Computed values

* rhombohedral SnGeSeTe [R3m]: DFT-LDA formation energy -0.25 eV/atom
* BaSrScNbO6 [Cm], +1% biaxial strain in the (001) plane: evGW@r²SCAN calculated smallest direct gap 5.223 eV
* tetragonal Rh2InSn [P4/mmm]: DFT (PBEsol) (remark: doubtful) mean Fermi velocity 4.770 10⁵ m/s
* trigonal Th2NAsO [P3m1]: HSE06 hybrid DFT calculated smallest direct gap 1.713 eV
* monoclinic V2TiMoSi4 [Pm]: r2SCAN meta-GGA density of states within about 0.2 eV of the Fermi level 0.728 states/eV per atom
* rhombohedral Sc3In3GaN7 [R3m]: DFT (PBEsol) formation energy -0.79 eV/atom
* tetragonal Zn2PSe4 [I-42m]: SevenNet-l3i5 (machine-learned potential) formation energy -0.34 eV/atom
* MgZn2Ir [Fm-3m]: r²SCAN+SOC density of states within about 0.2 eV of the Fermi level 0.363 states/eV per atom, mean Fermi velocity 8.111 10⁵ m/s